Simulation summary

| compound | case | functional | remark | ¹⁷O NMR quadrupolar coupling parameter C_Q [MHz] | η (EFG) |
|---|---|---|---|---|---|
| InGaZnO4 in the amorphous state | O atom (bonded to 3 In and 1 Zn; 2.62 Å from the defect) at interstitial H (charge -1; as H on metal; nearest metals Zn at 1.7 Å, In at 2.1 Å, Zn at 2.9 Å, Ga at 3.0 Å and In at 3.2 Å) | r²SCAN | such values missed their lab check; a learned potential made the glass; usually not the lowest form at this charge; includes a lasting rearrangement of the glass | 2.25 | 0.06 |